First-principles data

The (010) surface of SrPO3F in P21/c (ending in O over O, from the bulk band edges) was studied in r²SCAN, where its electron affinity equals 1.39 eV.